First-principles data

crystal; symmetry; system; functional; remark; EA [eV]
Cd5STe4; Cm, monoclinic; (010)-oriented surface, film 4.5 angstroms in thickness; DFT (r2SCAN); -; 3.32
vacancy-ordered double perovskite Rb2ZrCl6; Fm-3m; (111) surface, 5.8 Å film; DFT (LDA); -; 3.49
BaSbAsO6; P312, trigonal; (11-20)-oriented surface, film 5.1 angstroms in thickness; DFT (r2SCAN); -; 4.04
magnesium silver aluminum sulfide Mg2AgAlS4; I-42m, tetragonal; (100)-oriented surface, film 14.2 angstroms in thickness; hybrid DFT (HSE06); -; 4.44
RhTeBr; -; S_Br in a sheet, 1/12 substitution; mTASK; doubtful; 4.76
orthorhombic beryllium silicon nitride; -; (100)-oriented surface, film 10.0 angstroms in thickness; DFT (r2SCAN); -; 3.06
GaAlS3; -; neutral S vacancy (next to 2 Al and 1 Ga) in a sheet, 20-atom cell; DFT (r2SCAN); doubtful; 4.00
orthorhombic lanthanum tantalate; -; (110)-oriented surface, film 11.4 angstroms in thickness; hybrid DFT (HSE06); -; 1.07
Cd2Hg2STe3; Cm, monoclinic; (010)-oriented surface, film 6.7 angstroms in thickness; DFT (PBEsol); -; 4.19
lithium calcium silver arsenide Li2CaAg2As2; R-3m, rhombohedral; (10-11)-oriented surface, film 7.5 angstroms in thickness; DFT (PBEsol); -; 3.27
magnesium vanadium chloride MgV2Cl6; C2/m, monoclinic; freestanding sheet, 1-layer slab; DFT (r2SCAN); not the ground state; 2.88
CaPS3; -; sheet; r²SCAN-L; -; 3.93